W₂Re₂TeSSe₆ in #6 by HISS (remark: doubtful: it includes the strain energy of another functional's geometry) => mixing enthalpy with respect to Pmn21 WReSSe₃ and Pmn21 WReTeSe₃ 3.051 meV/atom